Computed values

Task: estimate the BEEF-vdW result for In_Zn in MgZn₂S₃ in Cm (site fraction 1/10) (remark: doubtful: it includes the strain energy of another functional's geometry).
Answer: substitutional energy 1.77 eV

Q: What does r²SCAN give for Sc_Ta in Ta₆GaSb in Pm3̄ (site fraction 1/24)?
A: The substitutional energy is 0.14 eV.

Task: estimate the r²SCAN result for Al_Sc× in ScPt₆Al in P4/mmm (simulation box of 32 atoms).
Answer: avg. 1NN radial relaxation around the defect (+ outward, − inward) -0.029 Å and largest atomic shift in the host crystal 0.046 Å

Task: estimate the r²SCAN result for the ordered Hf₀.₅Ti₀.₅N (112̄0) surface in P6₃/mmc (t_film = 7.7 Å).
Answer: specific surface energy 2.77 J/m²